Simulation summary

Within MACE-MPA-0 (machine-learned potential), Li2PbO2 (lithium lead oxide) (P212121) is found to have an E_f of -1.58 eV per atom.

Within PBEsol, ZnS (P3m1) (+0.8% uniaxial strain along [1-100]) is found to have a calculated smallest valence-to-conduction band gap at the same k-point of 2.061 eV. Experiment gives unstrained ZnS (β, F-43m) a band gap of 3.6 eV (0 K).